First-principles data

cubic La2Zr2O7(110)/hexagonal MgTe(11-20) / r²SCAN+rVV10 / work of separation W_sep 0.626 J m-2 / shortest nearest-neighbor distance across the interface 1.91 Å / interface dipole potential -1.42 eV
hexagonal Nb3Te4(11-20)/trigonal InSiTe3(0001) / r²SCAN+rVV10 (remark: this method failed a lab check: work of separation) / work of separation W_sep 0.232 J m-2